Computed values

Nb₃W₃Ga₂ (No. 155), +0.5% biaxial strain in the (11-20) plane by PBEsol => density of states within about 0.2 eV of the Fermi energy 1.019 states/eV per atom, energy relative to the unstrained structure 0.768 meV atom⁻¹, average in-plane stress (σxx + σyy)/2 (tensile > 0) 1.535 GPa
Pb4SnSe2Te3 (Imm2), +4.5% biaxial strain in the (010) plane by WC => conduction-band effective mass 0.16 m0